First-principles data

formula  symmetry  case  theory  remark  result
C$_6$H$_4$F$_4$Br$_2$Bi$_2$  P$\bar{1}$  -  rVV10  without LO-TO splitting  ω$_{max}$(Γ) 3011 cm⁻¹
Fe$_2$PtAu$_3$Ir$_2$  Pmmm  +1.6% isotropic strain within the (010) plane  v2-sregTM  -  total magnetic moment per atom 1.06 μ_B/atom
H-type La2Si2O7  P-1  +0.75% uniaxial strain along [010]  r2SCAN meta-GGA  without LO-TO splitting  ω$_{max}$(Γ) 1029 cm⁻¹
WOCl$_4$  I4  -  DFT-LDA  -  calculated band-gap energy 1.80 eV
MgIr2Sn2  P4/nmm  -  r2SCAN+SOC  doubtful: it includes the strain energy of another functional's geometry  ΔH$_f$ -0.16 eV per atom
Fe2Co2Pd3  R3m  -  EAM (force field)  -  lowest zone-center optical phonon frequency (negative if imaginary) 43.75 cm⁻¹
Cs$_4$MgCdGe$_2$  C2/m  -  PET-MAD-S 1.6+D3(BJ) (machine-learned potential)  -  average volume per atom 41.0 A^3/atom
AgZnIn$_2$  R$\bar{3}$m  -  AM05  -  mean density of states in a window of roughly ±0.2 eV centred on E$_F$ 0.318 states/eV per atom